Calculated properties

formula	system	method	remark	result
diamond cubic Si	Si interstitial, charge -1, spin 1/2, about C2v symmetry, nucleus: Si with 4 Si at 2.35 to 2.37 Å, 5.25 Å from the atom with the most spin, mean of 4 alike	PBEsol on HSE06 geometries	probably depends on the cell's size; sensitive to the k-mesh; rough, as it's sensitive to the k-mesh; the isotropic part lacks core polarization	²⁹Si Fermi contact term -2.10 MHz; ²⁹Si dipolar hyperfine coupling T (A∥ = a<sub>iso</sub> + 2T) -1.24 MHz
reaction of [In(H<sub>2</sub>O)<sub>6</sub>]³⁺ with C<sub>4</sub>H<sub>4</sub>NO<sub>2</sub>⁻ in water to give [In(C<sub>4</sub>H<sub>4</sub>NO<sub>2</sub>)(H<sub>2</sub>O)<sub>5</sub>]²⁺ and H<sub>2</sub>O	ligand, in any protonation state: succinimidate	ωB97M-V/SMD//B3LYP-D4 with no outer waters	this method missed its lab check; the method's mean absolute error on like measurements is 8.1 log units	base-10 logarithm of the binding constant K at 25 °C 15.6; standard-state reaction Gibbs free energy (25 °C) -89.3 kJ/mol
interstitial hydrogen near the interfaces of SiO<sub>2</sub> on the polar basal faces of 4H-SiC	1.6 Å into the amorphous SiO2 from interface 1, the Si face, (0001), of 4H-SiC against SiO2, bonded to 1 O at charge +1, bonded to 1 Si at charge -1	DFT (r2SCAN)	one site in one model; its depth differs with its charge; the same calculation in HSE06 missed its lab check	ε(+1/-1) − E<sub>VBM</sub>, 4H-SiC 2.05 eV
gas-phase reaction Co(EtCp)2 + HF → Co(EtCp)F + EtCpH	-	PBE0-D3(BJ)	a ground state's spin is unsure	absolute wavenumber of the transition state's imaginary normal mode 839 cm⁻¹; length of the F-H bond being cleaved at the first-order saddle point 1.164 angstrom; length of the Co-C bond being cleaved at the first-order saddle point 3.128 angstrom; TS C-H bond distance (bond being made) 1.388 angstrom; TS Co-F bond distance (bond being made) 1.918 angstrom
cubic AlAs	Li replacing Al, charge -2, no free-carrier scattering, 1e20 defects/cm³	HSE06 (partly with r²SCAN force constants) + T-matrix and Boltzmann transport	the same calculation in r2SCAN missed its lab check on dopants that give free carriers; the defect's scattering is probably a little low; the change in the bonds probably reaches beyond the atoms calculated	lattice contribution to thermal conductivity at 300 K including boundary scattering with L<sub>b</sub> = 20 nm 6.73 W m-1 K-1; lattice contribution to thermal conductivity at 300 K including boundary scattering with L<sub>b</sub> = 100 nm 13.7 W m-1 K-1; lattice contribution to thermal conductivity at 300 K including boundary scattering with L<sub>b</sub> = 1000 nm 25.2 W m-1 K-1
gas-phase dissociative electron attachment e⁻ + Si(O)HMe → SiHMe + O⁻	-	PBE0-D3(BJ)//ωB97X-D3(BJ)	not checked against measurements	thermodynamic threshold energy at 0 K 4.99 eV
monoclinic HfO<sub>2</sub>	Ni at an interstitial site, charge +3, spin 1/2, about C1 symmetry	DD-PBE0 on HSE06 geometries	-	spin population summed over all Hf atoms 0.00 electrons; spin population summed over all Ni atoms 0.93 electrons; spin population summed over all O atoms 0.06 electrons
alpha-Ge	defect pair of a substitutional B atom and a lattice vacancy, at the measured lattice, charge 0, spin 1/2, about Cs symmetry, nucleus: Ge with 4 Ge at 2.45 to 2.48 Å, 5.95 Å from the atom with the most spin, mean of 2 alike	PBEsol on HSE06 geometries	sensitive to the k-mesh; rough, as it's sensitive to the k-mesh; the isotropic part lacks core polarization	⁷³Ge Fermi contact hyperfine interaction -15.6 MHz; uniaxial part (A∥ − A<sub>iso</sub>)/2 of the Ge-73 hyperfine tensor -1.00 MHz